Computed values

We ran r²SCAN+U on the niobium vanadium oxide NbVO$_{4}$ in C2, #5 and found that its volume is 12.2 Å³/atom.
When the Hf-Mn-Ir compound Hf$_{2}$MnIr in P4/mmm, #123 is calculated with r²SCAN, the electrons per atom (filled shells, Hf 5d) is 3.1, the band centre from the Fermi level (filled shells, Hf 5d) is -2.76 eV, the electrons per atom (filled shells, Mn 3d) is 6.0, the band centre from the Fermi level (filled shells, Mn 3d) is -1.32 eV, the electrons per atom (filled shells, Ir 5d) is 8.0 and the band centre from the Fermi level (filled shells, Ir 5d) is -3.63 eV.
When the sodium copper manganese chloride NaCuMnCl$_{5}$ in C2/c, #15 is calculated with r²SCAN+U+rVV10, the quadrupole coupling size (Cu) is 68.4 MHz, the highest NQR line (Cu) is 34.3 MHz, the field gradient Vzz (Mn) is -7.65 ×10²¹ V/m², the field gradient's asymmetry (Mn) is 0.51, the quadrupole coupling size (Mn) is 61.0 MHz and the highest NQR line (Mn) is 17.5 MHz.
When the Ca-Mg-Ag-Sn compound Ca$_{2}$MgAg$_{3}$Sn$_{4}$ in P$\bar{4}$m2, #115 is calculated with r²SCAN, the reflectance (450 nm) is 52 %, the reflectance (550 nm) is 47 %, the reflectance (633 nm) is 53 % and the reflectance (650 nm) is 54 %.
When C$_{17}$H$_{20}$O$_{2}$ in P$\bar{1}$, #2 is calculated with r²SCAN+rVV10, the distance to the next valence band is 0.03 eV.
We ran r²SCAN shifted to the HSE06 gap on the scandium gallium molybdenum oxide ScGaMoO$_{6}$ in P4$_{2}$nm, #102 and found that its onset of direct absorption at 1 per μm is 3.42 eV, its calculated onset above band gap is 0.55 eV, its onset of direct absorption at 10 per μm is 3.71 eV, its direct absorption at 589 nm is 0.00 per μm and its efficiency of an ideal solar cell 0.5 μm thick by direct absorption is 1.6 %.
When the Fe-Co-Al compound Fe$_{2}$Co$_{3}$Al in Cmmm, #65 is calculated with r²SCAN, the log moment slope with log volume is 0.30 and the hydrostatic bulk modulus is 204 GPa.
When the lanthanum cobalt palladium arsenide LaCoPdAs$_{2}$ in P4/nmm, #129 is calculated with r²SCAN, the nearest neighbours (Co–As) is 2.34 Å, the nearest neighbours (Pd–As) is 2.61 Å and the nearest neighbours (La–As) is 3.18 Å.